[r2SCAN] orthorhombic VZrP in Pnma: absorption of a small sphere in water (400 to 700 nm) = 13 μm²/μm³, absorption of a small sphere in water (700 to 1350 nm) = 4.9 μm²/μm³
[r²SCAN+rVV10] trigonal MgPmRbBr6 in P-31c: volume = 36 Å³ per atom
[r2SCAN] monoclinic Zn7Au4Sr3 in C2/m: interband ε2 (3 eV) = 6.7, interband ε2 (5 eV) = 4.2
[r2SCAN] monoclinic BiSc4AsTe2 in P2/m: mean Bader basin volume (Sc) = 12.3 Å³, mean Bader basin volume (Bi) = 38.6 Å³, mean Bader basin volume (As) = 32.8 Å³, mean Bader basin volume (Te) = 38.5 Å³
[r2SCAN] tetragonal Ga3InZn4Sr2 in P-4m2: interband ε2 (0.5 eV) = 39, interband ε2 (0.75 eV) = 27, interband ε2 (1 eV) = 16, interband ε2 (1.25 eV) = 17, interband ε2 (1.5 eV) = 19, interband ε2 (2 eV) = 15
[r2SCAN] Sr3Ag4Si2 in C2/m: width of hyperbolic range = 0.25 eV, mean interband ε2 from 800 to 2500 nm = 27
[r2SCAN] tetragonal Bi2Ni4ZrHf2Sb2 in I-42m: field gradient Vzz (Hf) = 2.14 ×10²¹ V/m², field gradient's asymmetry (Hf) = 0.00, quadrupole coupling size (Hf) = 174 MHz, highest NQR line (Hf) = 37.3 MHz, field gradient Vzz (Zr) = -1.63 ×10²¹ V/m², field gradient's asymmetry (Zr) = 0.00
[r²SCAN+rVV10] monoclinic Y2PmK3Te6 in C2/m: electron density of states mass = 1.4 m_e, effective density of conduction states at 300 K = 4e+19 per cm³, distance to the next conduction band = 0.23 eV, hole mass = 0.54 m_e, hole density of states mass = 1.0 m_e, effective density of valence states at 300 K = 2.6e+19 per cm³
[r2SCAN] tetragonal AlNi6V in P4/mmm: bulk modulus = 222 GPa
[r2SCAN] tetragonal SnPd5Sb in P4/mmm: states at Fermi level with spin-orbit coupling = 0.39 per eV per atom
[r²SCAN+U] monoclinic Ni6OF11 in Pm: energy above hull = 35 meV/atom, density = 4.81 g/cm³
[r2SCAN] monoclinic ZnCuIr in C2/m: bulk modulus = 195 GPa
[r2SCAN] Ca2Pd4ZnGe3 in P-4m2: states at the Fermi level per eV per atom of its element (Ca 3d) = 0.39, states at the Fermi level per eV per atom of its element (Pd 4d) = 0.29, states at the Fermi level per eV per atom of its element (Zn 3d) = 0.010, states at the Fermi level per eV per atom of its element (Ge 4s) = 0.047, states at the Fermi level per eV per atom of its element (Ge 4p) = 0.64
[r²SCAN+rVV10] monoclinic SnCa5Cl12 in C2/m: nearest neighbours (Ca–Cl) = 2.74 Å, nearest neighbours (Sn–Cl) = 2.84 Å
[r²SCAN+rVV10] HgInS in C2/m: volume = 28 Å³ per atom
[r2SCAN] MgZn2-type Re2Dy: plasma frequency = 4.00 eV, rms Fermi velocity = 4.00 ×10⁵ m/s, resistivity times mean free path = 13.5 ×10⁻¹⁶ Ω m², lowest plasma frequency = 3.85 eV, highest plasma frequency = 4.29 eV, resistivity times mean free path along best axis = 11.3 ×10⁻¹⁶ Ω m²